Computed values

Within r²SCAN, Ca1 La1 Sn4 in Cmcm, No. 63 is found to have a permittivity at 633 nm (ε1) of -7.2 and a permittivity at 633 nm (ε2) of 25.

Within r²SCAN+rVV10, Ba1 Bi2 F12 in P-1, No. 2 is found to have an electron mass within layers of 1.0 m_e, an electron density of states mass of 0.96 m_e, an effective density of conduction states at 300 K of 2.3e+19 per cm³, a distance to the next conduction band of 0.62 eV, a hole mass of 23 m_e and a hole mass within layers of 18 m_e.